DFT results

DFT-r2SCAN gives alpha-Ti in P63/mmc a density of 4.59 g/cm³, a cohesive energy of 4.67 eV/atom and a states at Fermi level of 0.811 per eV per atom. Measurements on it find a density of 4.5 g/cm³ (α, hexagonal) and a cohesive energy of 4.85 eV per atom (α (hcp)).
DFT-r2SCAN gives barium tantalum niobium oxide (Ba₃Ta₄NbO₁₅) in No. 127 a density of 7.67 g/cm³, an energy above competing phases of 9 meV/atom, a cohesive energy of 7.02 eV/atom and a states at Fermi level of 0.12 per eV per atom.
DFT-r2SCAN gives tantalum vanadium silicide (Ta₃V₇Si₆) in No. 8 a density of 8.05 g/cm³, an energy above competing phases of 33 meV/atom, a cohesive energy of 5.90 eV/atom and a states at Fermi level of 0.50 per eV per atom.
DFT-r2SCAN predicts that Ho2MgTiO6 in P21/c has a density of 7.43 g/cm³ and an energy above competing phases of -4 meV/atom.